HSE06 run on Mg4Ir2GeSi (P-6m2), Sb substituting for Ge, 1 in 4 (remark: doubtful: it includes the strain energy of another functional's geometry) finished: substitution energy = 0.5 eV
HSE06+D3(BJ) run on Te2 Zr3 (No. 139), bromine substituting for tellurium (Br_Te), site fraction 1/10 finished: substitution energy = 0.1 eV